r2SCAN on r2SCAN+rVV10 geometries gives a surface Cu atom (bonded to 9 Cu, and to O of the adsorbate; 0.1 Å above the adsorbate-free surface's top heavy atom) beside reacted SOCl2 (split into OS (on Cu) and 2 × Cl (on Cu)) on clean Cu(111) (coverage 1.14 × 10¹⁴ cm⁻²) (remark: other products may be lower) a ground-state QTAIM charge of Cu of 0.24 e and a final-state Bader charge of Cu, including the core-hole charge of 0.73 e.
r2SCAN+rVV10 predicts that one Cu adatom on free-standing monolayer 1H-MoS2 with two S vacancies, one per face at the closest possible separation, under 2% biaxial tensile strain (where the adatom comes to rest) has a QTAIM charge of Cu of 0.10 e, a local magnetic moment on the Cu atom from Hirshfeld partitioning of 0.06 Bohr magnetons, a total magnetization of 1 Bohr magnetons and a d_min(Cu–Mo) of 2.58 Å.
r²SCAN predicts that copper interstitial in amorphous La2Hf2O7 (for q = -1, averaged over cells with only the lowest-energy site of each counted) (remark: a learned potential made the glass) has a QTAIM charge of Cu of -0.41 e and a total magnetization of 0 Bohr magnetons.
r²SCAN gives Cu_Mo at the (110) stacking fault in MoSi2 (I4/mmm) (rigid-body shift (1/4)[1-11]) a Bader charge of Cu at the site nearest the fault plane of 0.00 e, a shortest interatomic distance from Cu at the site adjacent to the fault plane (closest site) of 2.425 Å, a Bader charge of Cu far from the fault of 0.02 e, a shortest interatomic distance to Cu at a site far from the fault of 2.605 Å and a ΔV_rel at a site remote from the fault plane of 0.0 Å3.
r²SCAN predicts that Cu diffusion via vacancies in Al3Sc (Pm-3m) (substitutional on the Al site, paired with V_Al) has a q_Bader(Cu) at the transition state of -0.99 e, a Cu magnetic moment at the saddle point of 0.0 Bohr magnetons, a relaxation volume ΔV_rel at the transition state of -0.9 Å3, a minimum Cu-Al distance at the transition state of 2.72 Å and a minimum Cu-Sc distance at the transition state of 2.86 Å.
r²SCAN gives Cu interstitial migration in NiSi (Pnma) (c > a > b) a q_Bader(Cu) at the transition state of -0.24 e, a Cu magnetic moment at the saddle point of 0.0 Bohr magnetons, a relaxation volume ΔV_rel at the transition state of 15.8 Å3, a minimum Cu-Si distance at the transition state of 2.15 Å and a minimum Cu-Ni distance at the transition state of 2.24 Å.
r²SCAN predicts that copper interstitial in amorphous HfO2 (for q = +1, averaged over cells with only the lowest-energy site of each counted) (remark: a learned potential made the glass) has a QTAIM charge of Cu of 0.70 e and a total magnetization of 0 Bohr magnetons.
r²SCAN predicts that copper interstitial in amorphous SiBCN with 8% hydrogen (q = +1, cell-to-cell mean) (remark: the glass is a bond-switching model) has a Bader charge of Cu at the transition state of migration of 0.63 e, a total magnetic moment at the transition state of migration of 0 Bohr magnetons, a shortest interatomic distance to Cu at the migration transition state of 2.02 Å and a host strain energy at the saddle point of the hop of -0.22 eV.
r²SCAN gives copper interstitial in amorphous Zr61Ni39 (optimized from starting points in the largest free-volume pockets, avg. over sites) (remark: a learned potential made the glass) a Bader partial charge of copper at the transition state of the lowest-activation-energy hop of -1.12 e, a V_Bader(Cu) at the lowest-barrier saddle point of 18.1 Å3, a magnetic moment on Cu at the transition state for the lowest-energy-barrier hop of 0.0 Bohr magnetons and a closest-atom distance from Cu at the transition state of the lowest-barrier diffusion hop of 2.37 Å.
r2SCAN+rVV10 predicts that one copper atom on free-standing monolayer 1H-MoTe2 with one molybdenum vacancy (where the adatom comes to rest) has a QTAIM charge of Cu of 0.12 e, a local magnetic moment on the Cu atom from Hirshfeld partitioning of 0.02 Bohr magnetons, a total magnetization of 3 Bohr magnetons, a d_min(Cu–Te) of 2.51 Å and a d_min(Cu–Mo) of 2.94 Å.
r²SCAN gives N on O's site next to a vacancy of O in Cu2O (Pn-3m) (charge -1) (remark: the vacancy's electrons may be shared out unevenly) an average Bader charge of 3 Cu atoms 1.9 Å from the defect center of 0.24 e, an average Bader charge of 3 Cu atoms 2.1 Å from the defect center of 0.49 e, a Bader charge of one Cu atom 3.3 Å from the defect center of 0.22 e, an average Bader charge of 3 O atoms 3.3 Å from the defect center of -1.11 e, a Bader charge of one Cu atom 3.6 Å from the defect center (lower value of the 2 types at that distance) of 0.48 e and an average Bader charge of 3 Cu atoms 3.6 Å from the defect center (higher-valued of 2 types at that distance) of 0.55 e.
r²SCAN gives copper interstitial in amorphous Ni60Nb40 (optimized from starting points in the largest free-volume pockets, avg. over sites) (remark: a learned potential made the glass) a Bader partial charge of copper at the transition state of the lowest-activation-energy hop of -0.44 e, a V_Bader(Cu) at the lowest-barrier saddle point of 12.8 Å3, a magnetic moment on Cu at the transition state for the lowest-energy-barrier hop of 0.0 Bohr magnetons and a closest-atom distance from Cu at the transition state of the lowest-barrier diffusion hop of 2.29 Å.